[r2SCAN, quasi-harmonic to first order] zircon-type LuPO4 in I41/amd: thermal expansion coefficient along the c axis at 300 K calculated with r2SCAN = 5.2 ppm/°C [measured: linear thermal expansion coefficient 7.25 10⁻⁶/K (zircon, along c, 298 to 1273 K, high-temperature XRD)]
[r2SCAN+rVV10] Sr₂C₆P in P-6m2: magnetic moment = 0.0 μB per atom
[PBEsol] Li₂CaAu₄ in I4/mmm: bulk resistivity at room temperature = 9 uOhm cm
[r2SCAN] 1H-CaAlSi in P-6m2: ρ(300 K) for 8 nm × 8 nm wire from r2SCAN = 51.5 uOhm cm
[r2SCAN+rVV10] LiYCSe in C2/m: theoretical density = 4.44 g cm⁻³, energy relative to the most stable decomposition products = 9 meV atom⁻¹, atomization energy per atom = 5.34 eV atom⁻¹, electronic DOS g(E_F) = 0.20 per eV per atom
[r2SCAN] Ba2NbSbO6 in R3: electron DOS mass = 1.25 m_0, smallest principal value of the conduction-band effective mass tensor = 1.05 m_0, heaviest principal electron mass = 1.52 m_0, CB to CB+1 separation ΔE at the CBM k-point = 0.38 eV, m*_DOS,h = 1.34 m_0, hole effective mass in the lightest direction = 0.83 m_0
[r2SCAN+rVV10, averaged at 300 K] BaIn2Br4 in Pmmn: average effective mass of holes = 0.47 m_0
[HSE06] TlInI2 in Amm2: calculated VBM–CBM gap = 2.0 eV
[HSE06] ZrGeTe₃Se in Pnma: calculated minimum direct band gap = 1.08 eV, calculated band gap with SOC = 0.97 eV
[r2SCAN] Na2AuAs in Cmcm: magnetic moment = 0.0 μB per atom
[r2SCAN+rVV10] CsTaB₆O₁₂ in R-3c: atomic volume = 12 Å^3/atom
[r2SCAN, of the electrons alone, at long wavelengths] ZnIr₂Se₄ in Fd-3m: optical anisotropy Δn = 0.000, refractive index (RI) = 3.538
[r2SCAN] TlAlO2 in I-42d: conduction-band effective mass = 0.61 m_0
[HSE06] Li₃ClF₆ in Cm: atomic volume = 11 Å^3/atom
[r2SCAN] Cd₂ZnSi₂O₇ in P-42₁m: magnetic moment = 0.0 μB per atom
[HSE06] LiZrTe₂ in R-3m: formation enthalpy = -1.1 eV atom⁻¹